Crystal & Space group & System & Method & Remark & Result \\
\hline
ordered ZnS0.25Se0.75 & No. 25 & under 4 GPa & LDA & doubtful: the average over energy may be far from the value at the Fermi level itself, and can even change the other way & density of states within about 0.2 eV of the Fermi level 0.221 states/eV per atom \\
TiPtPd2Si4 & Pm & - & PBEsol & - & volume 15 Å³/atom \\
B2 ScAl & Pm-3m & +4.5% biaxial strain in the (111) plane & PBEsol & - & volume 20 Å³/atom \\
ordered Si0.375Ge0.625 & No. 6 & ε_biax = +1% in the (010) plane & PET-MAD-S 1.6 (machine-learned potential) & - & volume 22 Å³/atom \\